heavily doped Ge (Fd-3m) with V substituting for 0.781% of the host atoms (3.4×10²⁰ cm⁻³), neutral dopants arranged periodically, fixed undoped r2SCAN cell, without spin-orbit interaction, Ec evaluated at L by DFT (r2SCAN) (remark: not checked against measurements) → average energy of the majority-spin V d-derived valence-band level, referenced to the valence band maximum -0.56 eV, bottom of the majority-spin V d level in the valence band (above the valence band edge) -0.72 eV, upper edge of the V d states within the valence band in the majority-spin channel, referred to the VBM -0.43 eV, majority-spin V d-level occupancy in the VB 100 %, share on V of the majority-spin V d level in the valence band 59 %